crystal  space group  case  functional  remark  result
MgCd2Zn2O5  C222  -  optB88-vdW  doubtful: it includes the strain energy of another functional's geometry  total energy with respect to the I-4m2-ordered phase -3.627 meV atom⁻¹
PaAsSe  P4/nmm  -  WC  doubtful  spin polarization near the Fermi level 17.74 %
MnFe2CoNi  Fmm2  +1% uniaxial strain along [010]  r²SCAN  -  density of states N(E) averaged over approximately E_F ± 0.2 eV 0.967 states/eV per atom; spin polarization near the Fermi level 4.97 %; maximum site-projected spin moment 2.594 Bohr magnetons
TiVMn2S8  P-1  P-1 order with 67% unlike pairs  rVV10  -  cell volume per atom 18.4 Å³/atom
La2ScAlO6  C2/m  -  HSE  -  density 6.171 g cm⁻³; mean nearest-neighbor separation 2.024 angstrom; a 9.558 angstrom; unit-cell edge length b 5.513 angstrom; cell length c 5.561 angstrom; ∠(a, c) of the conventional cell 125.1 deg
AlBN2  P-4m2  -3% biaxial strain in the (110) plane  GLLB-SC  -  average electron effective mass 0.44 m₀
Y2Sc6SbAs7  Imm2  -  GGA-PBEsol  -  calculated electronic band gap 0.00 eV
HfTiCSi  Pm  +1% biaxial strain in the (100) plane  r²SCAN  -  a 4.806 angstrom; unit-cell edge length b 3.275 angstrom; cell length c 7.353 angstrom; density 7.731 g cm⁻³; mean nearest-neighbor separation 2.235 angstrom; min. Ti–1NN distance 2.152 angstrom
Mg2Hg3SeSTe3  C2221  -  HSE  -  average electron effective mass 0.11 m₀
VRuNiSi3  Pmm2  -  GGA-PBEsol  -  density of states N(E) averaged over approximately E_F ± 0.2 eV 0.440 states/eV per atom
La2Sc3GaN6  Pm  on the lattice of Y2Sc3GaN6  GW (G0W0@r²SCAN)  -  calculated lowest direct bandgap 0.387 eV
C10H16N2Se2  P-1  at 1 GPa  rVV10  -  calculated electronic band gap 2.46 eV
In4GaAlN6  P3  -  GGA-PBEsol  -  calculated electronic band gap 0.42 eV
InSnO3  P-31m  -2.4% biaxial strain in the (0001) plane  r²SCAN  -  a 5.358 angstrom; cell length c 6.751 angstrom; density 5.570 g cm⁻³; mean nearest-neighbor separation 2.008 angstrom; min. O–1NN distance 1.973 angstrom; longest O–X distance (X = first-shell neighbor) 2.148 angstrom
In2Bi2Se5  P-3m1  -  DFT-LDA  doubtful: it includes the strain energy of another functional's geometry  formation energy from the elements -0.38 eV per atom
V2MnAl  P42/mmc  on the lattice of V2MoAl  r²SCAN  -  reflectance R at λ = 589 nm 67.38 %; n(589 nm) 3.133; extinction coefficient κ (λ = 589 nm) 4.619; n(193 nm) 1.386; extinction coefficient κ (λ = 193 nm) 1.957